[TASK] BaLuO6I (P312) (remark: doubtful): hole effective mass mh* harmonically averaged over directions = 6.834 mₑ
[AM05] ordered InP0.8As0.2 (R3m): hole effective mass mh* harmonically averaged over directions = 0.084 mₑ
[DFT-PBEsol] ordered Zn0.625Hg0.375S (P3m1): hole effective mass mh* harmonically averaged over directions = 0.314 mₑ
[DFT-PBEsol] BeZn2S3 (Imm2): hole effective mass mh* harmonically averaged over directions = 0.454 mₑ, G_Hill = 42.54 GPa, Young's modulus (Voigt–Reuss–Hill average) = 109.2 GPa, ν_VRH = 0.284, polycrystalline longitudinal elastic wave velocity vl = 6.125 km s⁻¹